Crystal	Case	Method	Distance from the F solute to the nearest Si atom [Å]	Bader charge of solute F [e]	Atomic volume of the F solute (Voronoi) [Å3]
interstitially dissolved F at the (114)[1$\bar{1}$0] symmetric tilt boundary in C11b WSi$_2$	most stable site, one solute atom per 0.82 nm²	r²SCAN	1.64	-0.95	12.1